Computed values

Within r²SCAN+rVV10, Ba2 Bi1 O6 Os1 [R-3, rhombohedral] (remark: not the ground state) is found to have an electron effective mass of 0.59 m_e. Ba3 La1 O9 Y3 [R3, rhombohedral] was studied in r²SCAN, where its electron effective mass equals 0.48 m_e. Within r²SCAN+SOC, Be1 C4 Hg1 N4 S4 [I-4, tetragonal] is found to have an electron effective mass of 2.73 m_e. Within r²SCAN, F6 Ga1 Y1 [Fm-3m, cubic] is found to have an electron effective mass of 0.61 m_e. Within HSE06+D3(BJ), Al2 O11 Sn4 [P-1, triclinic] is found to have an electron effective mass of 0.32 m_e. SrInO6I [P312] was studied in r²SCAN+D3(BJ)-ATM, where its electron effective mass equals 0.49 m_e. Within r²SCAN+D3(BJ), Li2LaAlTe4 [P2/m] is found to have an electron effective mass of 0.58 m_e. Within r²SCAN, K2 Pd1 S2 [Cmc2_1, orthorhombic] is found to have an electron effective mass of 0.80 m_e. Within vdW-DF-cx, Ca2 Cl1 I5 In2 [Amm2, orthorhombic] is found to have an electron effective mass of 0.52 m_e. Within HSE06, N4 Ti3 [R-3m, rhombohedral] is found to have an electron effective mass of 0.37 m_e. RbNa2P [Pmmn] was studied in r²SCAN, where its electron effective mass equals 0.15 m_e. Cs1 Rb1 Te1 [P4/nmm, tetragonal] was studied in r²SCAN, where its electron effective mass equals 0.33 m_e. As1 F4 Fr2 H2 K1 [I4/mmm, tetragonal] was studied in PBEsol, where its electron effective mass equals 0.74 m_e. Within r²SCAN, Be2Cd2Se3Te [Pm] is found to have an electron effective mass of 0.16 m_e. AgCuCdSiSe4 [I-4] was studied in SCAN+rVV10, where its electron effective mass equals 0.09 m_e. Within r²SCAN, PbGe4SeTe4 [I4/mmm] is found to have an electron effective mass of 0.06 m_e. Within HSE06, As1 Cs5 Cu1 Sb1 [R3m, rhombohedral] is found to have an electron effective mass of 0.21 m_e. Li1 Na2 Sb1 [F-43m, cubic] was studied in PBEsol, where its electron effective mass equals 0.26 m_e. Within r²SCAN+D3(BJ)-ATM+SOC, Cl5 Cs2 Sc1 [P4/mmm, tetragonal] (remark: doubtful) is found to have an electron effective mass of 2.64 m_e. Ag2 In2 S1 Se3 [C2, monoclinic] was studied in r²SCAN+rVV10, where its electron effective mass equals 0.09 m_e. In1 Li2 Na1 P2 [P-3m1, trigonal] was studied in mBJ, where its electron effective mass equals 0.53 m_e. Ba1 Bi2 Ca2 [P-3m1, trigonal] was studied in WC, where its electron effective mass equals 0.48 m_e. Within PBEsol, Cs1 Li2 S4 Sn2 Tl1 [Cm, monoclinic] (remark: doubtful) is found to have an electron effective mass of 0.54 m_e. Al1 B1 Ga2 N4 [R3m, rhombohedral] was studied in r²SCAN+SOC, where its electron effective mass equals 0.27 m_e.